tetragonal Sr$_2$CuO$_2$ICl (space group I4mm, No. 107) by HSE06 => computed minimum direct band gap 2.68 eV, computed E$_g$ (with SOC) 2.68 eV
LaZn2As2 (space group P-3m1) by r²SCAN => free-carrier plasma frequency 3.92 eV, root-mean-square Fermi velocity 6.15 ×10⁵ m/s, interconnect figure of merit ρλ 20.2 ×10⁻¹⁶ Ω m², lowest plasma frequency ω$_p$ 1.38 eV, largest principal value of ω$_p$ 4.70 eV, product of resistivity and electron mean free path along the most favourable axis 14.2 ×10⁻¹⁶ Ω m²
hexagonal ZrCoIn (space group P$\bar{6}$2m, No. 189) by r²SCAN => maximum ρλ over the transport axes 37.3 ×10⁻¹⁶ Ω m², spin polarization P of the electric current 11 %
hexagonal PrCd$_3$P$_3$ (space group P6$_3$/mmc, No. 194) by r²SCAN => electron DOS mass m$_{de}$ 1.5 m₀, effective DOS N$_c$ (T = 300 K) 4.5e+19 cm^-3, energy separation to the next conduction band 0.00 eV, effective hole mass 0.45 m₀, DOS effective mass m*$_{DOS}$ (holes) 0.77 m₀, valence-band effective DOS at 300 K 1.7e+19 cm^-3
trigonal RbBaMoF$_6$ (space group P$\bar{3}$1c, No. 163) by r²SCAN+U => volume per atom 19.0 Å³ per atom
monoclinic Ca$_2$MnNbO$_6$ (space group P2$_1$/m, No. 11) by r²SCAN+U => effective mass of electrons 1.80 m₀
BaCa2PuCl8 (space group P2/m) by r²SCAN+rVV10 => m$_h$* along b 8.7 m₀
orthorhombic KCuZnS$_2$ (space group Cmme, No. 67) by r²SCAN => formation energy relative to the convex hull 29 meV atom⁻¹, E$_{coh}$ per atom 3.32 eV per atom, theoretical density 3.49 g/cc; vs experimental value: KCuZnS2 (tetragonal, I4/mmm): density 3.78 g/cm³ (calculated from X-ray cell)
monoclinic Sc$_6$Se$_2$S$_3$ (space group C2/m, No. 12) by r²SCAN => second-order elastic constant C$_{11}$ 145 GPa, second-order elastic constant C$_{12}$ 50.6 GPa, second-order elastic constant C$_{13}$ 65.9 GPa, second-order elastic constant C$_{22}$ 145 GPa, second-order elastic constant C$_{23}$ 64.4 GPa, second-order elastic constant C$_{33}$ 126 GPa
hexagonal Zr$_2$Fe$_3$Sn (space group P6$_3$/mmc, No. 194) by r²SCAN => absorptive part of the interband relative permittivity at 0.5 eV 47, absorptive part of the interband relative permittivity at 0.75 eV 46, absorptive part of the interband relative permittivity at 1 eV 40, absorptive part of the interband relative permittivity at 1.25 eV 39, absorptive part of the interband relative permittivity at 1.5 eV 34, absorptive part of the interband relative permittivity at 2 eV 21
trigonal BaSr$_2$Bi$_2$ (space group P$\bar{3}$m1, No. 164) by r²SCAN+rVV10 => formation energy relative to the convex hull 6 meV atom⁻¹, E$_{coh}$ per atom 3.37 eV per atom, theoretical density 5.54 g/cc, ΔE$_f$ with SOC -1.111 eV per atom
orthorhombic Cr$_3$CoB$_3$ (space group Cmcm, No. 63) by r²SCAN => Bader volume averaged over Cr sites 8.9 Å^3, Bader volume averaged over Co sites 10.2 Å^3, Bader volume averaged over B sites 8.0 Å^3
Zr4TiZn (space group Cmmm) by r²SCAN => Bader volume averaged over Zr sites 20.7 Å^3, Bader volume averaged over Ti sites 18.5 Å^3, Bader volume averaged over Zn sites 22.9 Å^3
tetragonal BaAu$_2$ZnGa (space group I$\bar{4}$m2, No. 119) by r²SCAN => second-order elastic constant C$_{11}$ 93.5 GPa, second-order elastic constant C$_{12}$ 45.7 GPa, second-order elastic constant C$_{13}$ 57.0 GPa, second-order elastic constant C$_{33}$ 72.3 GPa, second-order elastic constant C$_{44}$ 25.0 GPa, second-order elastic constant C$_{66}$ 3.5 GPa
hexagonal BaHfSe$_3$ (space group P6$_3$/mmc, No. 194) by r²SCAN+rVV10 => mean net atomic charge of Ba from Bader analysis 1.55 e, mean net atomic charge of Hf from Bader analysis 2.03 e, mean net atomic charge of Se from Bader analysis -1.19 e
orthorhombic La$_2$C (space group Cmce, No. 64) by r²SCAN+rVV10 => perceptual lightness L* 74, CIELAB a* 1, b* -3, chroma C* 3
orthorhombic sodium trithiophosphate (Na$_3$POS$_3$) (space group Cmc2$_1$, No. 36) by r²SCAN => m$_h$* along b 3.8 m₀, hole eff. mass (a direction) 7.0 m₀, c-axis hole effective mass 14 m₀
orthorhombic Ni$_{14}$ZnGa (space group Amm2, No. 38) by r²SCAN => mean net atomic charge of Ni from Bader analysis -0.04 e, mean net atomic charge of Zn from Bader analysis 0.26 e, mean net atomic charge of Ga from Bader analysis 0.36 e
orthorhombic NbVMo (space group Imma, No. 74) by r²SCAN => mean net atomic charge of Nb from Bader analysis 0.73 e, mean net atomic charge of V from Bader analysis 0.30 e, mean net atomic charge of Mo from Bader analysis -1.03 e
trigonal Ba$_3$PbSn$_2$O$_9$ (space group P$\bar{3}$m1, No. 164) by r²SCAN => splitting of the top two valence bands 0.00 eV
orthorhombic LuCoIr$_2$B$_2$ (space group Cmmm, No. 65) by r²SCAN => formation energy from the elements -0.67 eV per atom
triclinic C$_{24}$H$_{12}$B$_2$N$_4$O$_4$ (space group P$\bar{1}$, No. 2) by r²SCAN+rVV10 => n(C 2p) per atom summed over filled states 2.7, band center ε_2p − E$_{VBM}$ of occupied C states -5.02 eV, n(H 1s) per atom summed over filled states 0.7, band center ε_1s − E$_{VBM}$ of occupied H states -5.74 eV, n(B 2p) per atom summed over filled states 1.5, band center ε_2p − E$_{VBM}$ of occupied B states -4.72 eV
hexagonal BaInSi (space group P6$_3$/mmc, No. 194) by r²SCAN => volume per atom 30.6 Å³ per atom
tetragonal TiCoIr$_2$ (space group P4/mmm, No. 123) by r²SCAN => density of states at the Fermi level with spin-orbit coupling 0.73 per eV per atom, cohesive energy with SOC 6.12 eV per atom